Computed values

We ran r²SCAN on HSE06 geometries on a platinum-for-gallium substitution (Pt_Ga) in GaN (charge +2, spin 1/2, about Cs symmetry, nucleus: Ga with 4 N at 1.92 to 2.01 Å, 3.28 Å from the atom with the most spin, mean of 2 alike) and found that its quadrupole coupling eQVzz/h of ⁶⁹Ga is 23.1 MHz and its net spin on the atom (in its Voronoi cell) is 0.006 electrons.